We ran DFT (PBE) on InSn3 in I4/mmm and found that its resistivity times mean free path, ρλ (in the basal plane) is 8.099 10⁻¹⁶ Ω m², its resistivity times mean free path, ρλ (along c) is 7.353 10⁻¹⁶ Ω m² and its energy of mixing from In and Sn in the I4/mmm structure is 0.662 meV/atom.